First-principles data

| compound | system | functional | remark | result |
|---|---|---|---|---|
| Al-terminated θ-CuAl2(110) / 4 atomic planes of bcc Ta(110) / Al-terminated θ-CuAl2(110) junction | layers given from bottom to top, coincidence supercell of 4:10:4 surface cells, strain ≤ 1.8%, close-packed directions rotated by 3° then 3° from one crystal to the next | DFT-PBEsol | the same calculation in r2SCAN missed its lab check; an idealized interface; a layer is distorted or partly rebuilt; a lower structure may exist | W_ad of the Ta/upper CuAl2 interface 3.25 J/m2 |
| w-AlN:Sc with Sc at 25% of cation sites | (0001) film, biaxial strain ε = +3%, one Al36Sc12N48 quasirandom cell, lowest-lying unconstrained +P to −P path found, 48 f.u. | HSE06 on r2SCAN+rVV10 geometries | - | calculated band-gap energy (at the transition state) 3.7 eV |